Calculated properties

crystal	space group	system	method	remark	result
monoclinic HfO₂	P2₁/c	Ir substitutional on Hf (Ir_Hf), net spin 0 μB at charge -1 and 1 μB at charge -2	HISS	a lower electronic state was found; one charge is never the lowest (negative U); such values missed their lab check	vertical photoionization energy for electron emission from charge state -2 4.45 eV
gas-phase ion-pair formation e⁻ + IrMeCl2 → IrMeCl⁺ + Cl⁻ + e⁻	-	-	CCSD(T)//ωB97X-D3(BJ)	not checked against measurements	thermodynamic energy threshold E_thr at 0 K 8.76 eV
ligand-exchange pathway from InCl₃ + SiH₂Cl₂ to InHCl₂ + SiHCl₃ in the gas phase	-	-	r²SCAN-D4//ωB97X-D3(BJ)	not checked against measurements	ΔH‡(298 K) relative to separated reactants on the singlet surface 57.7 kJ mol⁻¹
hydroxylated α-cristobalite SiO₂(101) (single silanols, 4.9 OH/nm²)	-	reaction O-SiH2(NEt2)* + NH2 → O-SiH(NEt2)* + NH3 (hydrogen abstraction by a radical; following O-H* + SiH2(NEt2)2 → O-SiH2(NEt2)* + HNEt2; the grafted Si is bonded to one O of the surface), 1.63 nm² cell	RPBE//r²SCAN+rVV10	not checked against measurements	energy of reaction ΔEr (reactants and products both separated) -0.86 eV; energy of the adsorbed products relative to the separated reactants, prior to desorption -1.07 eV; desorption energy of the gas-phase product 0.21 eV
TiCl₄ adsorbed on a bare amorphous InGaZnO₄ slab	-	coverage 0.86 per nm², intact	r²SCAN+rVV10	one small patch, and a learned potential made the glass	E_def(surface) 1.53 eV; E_def(adsorbate) 3.10 eV; interaction energy of the deformed adsorbate and surface -7.81 eV; change in nonlocal dispersion energy on adsorption -0.57 eV; adsorption-induced change in zero-point energy 0.03 eV; highest harmonic vibrational frequency of the adsorbate 456 1/cm
gas-phase dissociative ionization e⁻ + AlCl(OSiMe3) → AlCl⁺ + OSiMe3 + 2 e⁻	-	-	B2GP-PLYP-D3(BJ)//ωB97X-D3(BJ)	not checked against measurements	thermodynamic energy threshold E_thr at 0 K 12.94 eV
dissociation of adsorbed AlFI₃ into AlI₃* and F* on Al-terminated Al₃Ta(110)	-	-	r²SCAN+rVV10//rev-vdW-DF2	this method puts whole depositions too far uphill; an adsorbate has partly split	energy change of the surface reaction, each species adsorbed on its own -0.46 eV
polar Pca2₁ phase of Hf₀.₅Zr₀.₅O₂ with 6.25 cat.% Y and compensating vacancies on 1.56% of O sites	-	(001) film at +3% biaxial strain, one quasi-random Hf15Zr15Y2O63 cell	DFT-LDA	not checked against measurements	cell parameter a 5.363 Å; b-axis lattice constant 5.163 Å; c-axis lattice parameter 4.946 Å
gaseous ZnEt2	-	name: diethylzinc (DEZ)	PBE0-D3(BJ)//ωB97X-D3(BJ)	-	ionization energy without geometry relaxation 8.40 eV
amorphous In-Ga-Zn-O (In:Ga:Zn = 5:1:6)	-	Zn atom (bonded to 5 O; to 4 O without the defect; 2.52 Å from the defect) at interstitial H (charge -1; as a hydroxyl; nearest metals Zn at 2.4 Å, Zn at 2.5 Å, In at 2.5 Å, Zn at 2.5 Å and In at 2.9 Å)	r²SCAN	such values missed their lab check; a learned potential made the glass; metals trap two of the electrons, and in HSE06 such forms are almost never as stable as charge +1; includes a lasting rearrangement of the glass	C_Q(⁶⁷Zn) 29.9 MHz; quadrupole asymmetry parameter η 0.53
gaseous OsO2Cl	-	name: chlorodioxoosmium	B2GP-PLYP-D3(BJ)//ωB97X-D3(BJ)	not checked against measurements	ionization energy without geometry relaxation 9.74 eV; AIE 9.65 eV; vertical electron affinity EA_v 2.43 eV; EA_adiab 2.66 eV; VDE (anion) 2.79 eV
the reaction Ir(CH2CHCH2)* → Ir* + CH2CHCH2* on Ir(211)	-	-	harmonic transition-state theory on rev-vdW-DF2	this method missed its lab check on barriers	log10 k_fwd (s⁻¹) at 200 °C 1.8; log10 k_fwd (s⁻¹) at 300 °C 3.7; log10 k_fwd (s⁻¹) at 400 °C 5.0; common logarithm of the rate constant of the back reaction in s⁻¹ per site, at 300 °C and unit coverages 1.8
interstitial H in amorphous In-Ga-Zn oxide (In:Ga:Zn = 2:3:1)	-	174-atom sample no. 2	r²SCAN + transition-state theory	a learned potential made the glass; the activation energy is too high, to judge by measurements	activation energy of the defect's diffusivity at charge +1, 100 to 400 °C 1.60 eV; common logarithm of the pre-exponential diffusion constant D₀ in cm² s⁻¹, charge state +1, 100 to 400 °C -1.4
amorphous In-Zn oxide (In:Zn = 1:3)	-	In atom (bonded to 5 O; 3.82 Å from the defect) at an O vacancy (charge +2; the missing O was bonded to 2 In and 2 Zn; nearest metals In at 2.1 Å, Zn at 2.6 Å, Zn at 2.6 Å, In at 2.7 Å and Zn at 3.2 Å)	r²SCAN	not checked against measurements; a learned potential made the glass; includes a lasting rearrangement of the glass; without the cell's charged background, about 0.2 eV higher per unit of positive charge; with the core hole its sign may differ	initial-state In 1s core-level binding energy shift relative to the In average in the defect-free film 0.07 eV; initial-state contribution to the In 1s binding energy shift, referenced to the same atom with no defect present -0.03 eV
HCOOH(ads) on CH₂CHCH₂-precovered Rh(111) with a CH₂CHCH₂ areal density of 3.0 × 10^14 cm⁻²	-	1.01 nm² cell	rev-vdW-DF2	this method missed its lab check on clean surfaces	adsorption energy (negative values indicate binding) -0.53 eV
the gas-phase dissociation PMe2 → PMe + CH3	-	-	PBE0-D3(BJ)//ωB97X-D3(BJ)	not checked against measurements	bond dissociation energy (BDE) at 0 K 2.88 eV
CH₂N adsorbed on the Ru (0001) facet	-	-	rev-vdW-DF2	-	net Bader charge of the adsorbate -0.63 e; change in work function due to adsorption of one adsorbate per 1.02 nm² -0.35 eV; highest harmonic wavenumber of the adsorbate 3080 1/cm
interstitial carbon in the asymmetric Σ75 52.2° grain boundary (3 4̄ 0)/(2 1̄1 10) of body-centred cubic tungsten	-	site ranked 17 of 135 from the most stable by a learned potential, 0.66 solute atoms per nm²	GGA-PBEsol	not checked against measurements	solute energy relative to that at its most favourable site in bulk W (negative values indicate a segregation tendency) -2.26 eV
Xe + Cs system (two neutral atoms in free space)	-	lowest electronic state found, the interaction energy over the bare nuclei's repulsion	scalar-relativistic r²SCAN	not checked against measurements	screening function at an interatomic distance of 1.4 Å 0.00312; screening function at an interatomic distance of 1.5 Å 0.00249; screening function at an interatomic distance of 1.6 Å 0.00200; screening function at an interatomic distance of 1.8 Å 0.00127; screening function at an interatomic distance of 2 Å 0.000793; screening function at an interatomic distance of 2.2 Å 0.000491
clean Ge(001)-2×1	-	reaction BH3(g) → BH2* + H* (dissociative adsorption) at the two atoms of one dimer (bare Ge and bare Ge), 2.56 nm² cell	rev-vdW-DF2//r²SCAN+rVV10	r2SCAN+rVV10 missed its lab check on barriers	Ea (relative to the adsorbed state) 0.18 eV; TS energy vs. separated reactants -1.01 eV
B4 ZnO	-	Ni substitutional on Zn (Ni_Zn), charge +1, spin 3/2, about C3v symmetry, nucleus: O with 4 Zn at 1.96 to 2.00 Å, 3.22 Å from the atom with the most spin	DD-PBE0 on HSE06 geometries	-	isotropic hyperfine interaction with the oxygen-17 nucleus 0.88 MHz; oxygen-17 anisotropic hyperfine constant b, defined by A∥ = a + 2b -0.17 MHz; ¹⁷O quadrupolar coupling constant CQ 0.19 MHz; N↑ − N↓ in the atom's Voronoi cell -0.002 electrons
gaseous RuH2Cl⁺	-	quintet, rearranged, cation of: chlorodihydridoruthenium	ωB97X-D3(BJ)	a ground state's spin is unsure	q_Hirshfeld(Ru) 0.83 e; Hirshfeld partial charge on each hydrogen atom 0.09 e; q_Hirshfeld(Cl) -0.01 e; integrated spin density on the Ru atom (Hirshfeld partitioning) 3.44; Hirshfeld ρs per H atom 0.03; integrated spin density on the Cl atom (Hirshfeld partitioning) 0.50
reactant complex of the gas-phase ligand exchange SiH3N(CH3)2 + Al(N(CH3)2)3 → SiH2(N(CH3)2)2 + AlH(N(CH3)2)2	-	singlet	PBE0-D3(BJ)//ωB97X-D3(BJ)	not checked against measurements	enthalpy relative to the separated reactants at 298 K -89.6 kJ mol⁻¹
an extra Li atom in amorphous Y2Si2O7	-	charge +1, mean over cells	r²SCAN	a learned potential made the glass	Bader charge of lithium (Li) at the saddle point of the diffusion hop 0.89 e; net spin moment at the transition state of migration 0 μB; nearest-neighbor distance of Li at the transition state of migration 1.72 Å; saddle-point strain energy of the amorphous network during migration 1.22 eV
reaction Mo((CH3)3CN)(N(CH3)2)2* → Mo((CH3)3CN)(N(CH3)2)* + N(CH3)2* on Mo(321)	-	-	harmonic transition-state theory on r²SCAN+rVV10//rev-vdW-DF2	the same calculation in rev-vdW-DF2 missed its lab check on barriers; a ligand is bound by another atom than usual	common logarithm of the rate constant of the back reaction in s⁻¹ per site, at 300 °C and unit coverages -2.3
amorphous In-Ga-Zn-O (In:Ga:Zn = 1:3:6)	-	O atom (neighbours Ga at 1.87 Å (which has 4 O), Zn at 1.98 Å (4 O), Ga at 2.21 Å (4 O), Zn at 2.21 Å (4 O), Zn at 2.49 Å (5 O); 2.88 Å from the defect) at an O vacancy (charge +1; the missing O was bonded to 1 Ga and 2 Zn; nearest metals Zn at 1.8 Å, Ga at 1.8 Å, Ga at 2.8 Å, Zn at 2.9 Å and Zn at 3.4 Å)	r²SCAN	a learned potential made the glass; it may ionize in a larger cell; this form is never the stable one in HSE06	s-projected atomic spin population (PAW sphere) 0.007 electrons; p spin population ρp inside the atom's PAW sphere 0.032 electrons
substitutional nitrogen impurity (N_O) in amorphous In-Ga-Zn-O of composition In:Ga:Zn = 1:2:1	-	at an O site originally bonded to Ga at 1.84 Å, Zn at 1.92 Å, In at 2.10 Å	r²SCAN	a learned potential made the glass; not checked against measurements, and a related check on crystals missed; one site in one model; includes a lasting rearrangement of the glass	energy change on filling the oxygen vacancy from ½N₂ (charge 0 before and -1 after, Fermi level at the conduction band edge, negative if favourable) 0.11 eV; energy change on filling the oxygen vacancy from ½N₂ (charge +2 before and -1 after, Fermi level at the conduction band edge, negative if favourable) 0.39 eV
surface-hydroxylated α-Al₂O₃(0001) with bridge-bonded OH at an areal density of 15.3 nm⁻²	-	band of the antisymmetric C-H stretch of CH3 bonded to Si (6 modes per cell) at the reacting site after the step O-H* + SiMe3(NMe2) → O-SiMe3* + HNMe2, 1.4 nm² cell	GGA-PBEsol	not checked against measurements; the product may have lower forms	infrared intensity I⊥ (per cell, field perpendicular to the surface plane) 21 km/mol
Au	Fm-3m	Ag migration by the vacancy mechanism, path: the lowest for long-range travel, on Au's site, paired with a vacancy of Au	GGA-PBEsol	a rival form or path lies close; this method missed its lab check	activation energy for migration under hydrostatic strain, volume change -1.5% 0.697 eV; activation energy for migration under hydrostatic strain, volume change +1.5% 0.602 eV; migration energy at -2% biaxial strain in the (111) plane for the most favorable orientation 0.679 eV; migration energy at +2% biaxial strain in the (111) plane for the most favorable orientation 0.580 eV; activation energy for migration in the most favorable orientation, uniaxially stressed along [100] to -1% strain 0.627 eV; activation energy for migration in the most favorable orientation, uniaxially stressed along [100] to +1% strain 0.597 eV
amorphous WO3 with 4.1 OH per nm² (a model of tungsten's native oxide)	-	inhibitor layer of (dimethylamino)trimethylsilane (bound by SiMe3(NMe2) + H* → SiC3H9* + C2H7N), 1.46 nm² cell	r²SCAN+rVV10	this method missed its lab check on layers' densities and losses; one patch of a glass that a learned potential made; sensitive to the site	saturation uptake per unit area, until sites run out or further molecules gain over 1.0 eV less than the first 2.7 molecules per nm²
reaction TaCp(CO)* → Ta(CO)* + (Cp)* on Si-terminated TaSi2(10-12)	-	-	r²SCAN+rVV10//rev-vdW-DF2	this method puts whole depositions too far uphill; the surface itself rearranges	energy change of the surface reaction, each species adsorbed on its own 1.47 eV
interstitial H in amorphous Ga-Zn oxide (Ga:Zn = 5:1)	-	174-atom sample no. 4	HSE06 (relaxed in HSE06) + transition-state theory with r²SCAN prefactors	a learned potential made the glass; the activation energy is too high, to judge by measurements	activation energy of the defect's diffusivity at charge +1, 100 to 400 °C 1.59 eV; common logarithm of the pre-exponential diffusion constant D₀ in cm² s⁻¹, charge state +1, 100 to 400 °C -0.8